First-principles data

Crystal, Symmetry, Case, Method, Surface energy [J/m2]
Ga3Fe2Ti3, P-62m, "(10-10) facet, top layer half a plane of TiGa, then Ga", DFT (r2SCAN), 1.60
Zr3Si, P42/n, "(001) facet, top layer Zr (out of ZrSi), then Si (out of ZrSi), Zr, Zr, Zr, Zr, ZrSi, ZrSi and Zr", DFT (r2SCAN), 1.84
VBaN2, Cmce, "(041) facet, top layer Ba, then half a plane of N and 2 N", DFT (r2SCAN), 0.86
CrTbTeO6, P-31c, "(0001) facet, top layer half a plane of Tb, then 3 O", r²SCAN+U, 1.52
AgSr, Pnma, "(100) facet, top layer Sr, then Ag", DFT (r2SCAN), 0.64
Rh3Y2Ge, R-3m, "(0001) facet, top layer half a plane of Ge, then Y", DFT (r2SCAN), 1.74
Mo6HgS8, R-3, "(10-11) facet, top layer half a plane of Hg, then S", DFT (r2SCAN), 0.41
Rh2Mg3Sc3, P-62m, "(10-10) facet, top layer half a plane of ScMg, then Mg", DFT (r2SCAN), 1.07
GaV4C3, P63/mmc, "(10-10) facet, top layer Ga (out of V2GaC2), then 2 V (out of V4C2), 2 C (out of V2GaC2), V2Ga (out of V2GaC2), V2C2 (out of V4C2), V2C2 (out of V2GaC2) and V2GaC2", DFT (r2SCAN), 2.02
Ti2Ge3Si, Pmma, "(001) facet, top layer Ge, then Ti, pattern: 2 of 2 that end so", DFT (r2SCAN), 1.22
AlLa3O6, Cmc21, "(130) facet, top layer O, then La", DFT (r2SCAN), 1.16
ThGeO4, I41/a, "(101) facet, top layer O, then Ge", DFT (r2SCAN), 1.30
BaTe2, I4/mcm, "(101) facet, top layer Te, then Ba", r²SCAN+rVV10, 0.53
La2Pd2Bi, P4/mbm, "(110) surface, ending in half a plane of Bi over La", r²SCAN+rVV10, 1.13
Ba3S4I2, C2/c, "(110) facet, top layer I, then S", r²SCAN+rVV10, 0.54
FeCu2Ba2F12, P-1, "(010) facet, top layer half a plane of F, then half a plane of F, half a plane of Fe, half a plane of F, half a plane of F and F", DFT (r2SCAN), 0.64
o-RuMoP, -, "(210) facet, top layer P, then Mo", DFT (r2SCAN), 2.10
FeVO4, Cmcm, "(010) surface, ending in half a plane of Fe over 2 O", r²SCAN+U, 0.63
SnMnSb2O8, Cmmm, "(010) facet, top layer 2 O, then MnSnSb2O4", DFT (r2SCAN), 0.69
Sn3Ba2O8, C2/m, "(110) facet, top layer O, then O and Ba", DFT (r2SCAN), 0.86
Ga2PdTm, Cmcm, "(010) facet, top layer Tm, then 2 Ga", DFT (r2SCAN), 1.31
LiGaCl4, P21/c, "(010) surface, ending in 2 Cl (out of GaCl3) over GaCl (out of GaCl3), Cl, Li, Li, Cl, GaCl3, GaCl3 and Cl", DFT (r2SCAN), 0.05
Cd2Zn2Te3Se, C2, "(30-1) surface, ending in ZnTe over Cd2TeSe", r²SCAN+rVV10, 0.42
Ta2BaO6, Pbam, "(110) facet, top layer half a plane of Ba, then O", DFT (r2SCAN), 1.07